Computed values

RPA@r2SCAN gives NbGe2O6 (P-31m) a formation energy of -2.06 eV atom⁻¹.